r²SCAN predicts that SnRh$_3$CaGe (space group P$\bar{6}$m2, No. 187) has a volume of 18 Å³/atom.

r²SCAN predicts that TiHf$_3$CN$_3$ (space group Pmmm, No. 47) has a volume of 11 Å³/atom.

HSE06+D3 predicts that C$_3$IN (space group P2$_1$/m, No. 11) (at 3 GPa) has a volume of 18 Å³/atom.

LDA gives SnPbGe2 (space group P-4m2) a volume of 29 Å³/atom.

r²SCAN gives CuCo$_2$Ti$_3$ (space group P4/mmm, No. 123) (under biaxial strain of -1.5% in the (001) plane) a volume of 14 Å³/atom.

PBEsol predicts that ordered Ba$_{0.75}$Ca$_{0.25}$Se (space group P4/mmm, No. 123) (ε_[110] = -3%, uniaxial) has a volume of 32 Å³/atom.

rVV10 gives TiCoGe (space group P-62m) (+3.6% biaxial strain in the (0001) plane) a volume of 14 Å³/atom.

PBEsol gives Sn$_2$CuBa (space group R$\bar{3}$m, No. 166) a volume of 27 Å³/atom.

PBEsol predicts that ZnCdRb$_2$As$_2$ (space group P$\bar{6}$m2, No. 187) has a volume of 30 Å³/atom.

PET-OMAD-S+D3(BJ) (machine-learned potential) gives wurtzite-kesterite SnZnAg$_2$S$_4$ a volume of 22 Å³/atom.

PBEsol predicts that Zr$_2$La$_2$O$_5$Se$_2$ (space group I4/mmm, No. 139) (at 6 GPa) has a volume of 18 Å³/atom.

PBE0 predicts that VSr$_3$PO$_8$ (space group R3m, No. 160) (at 2.5 GPa) has a volume of 13 Å³/atom.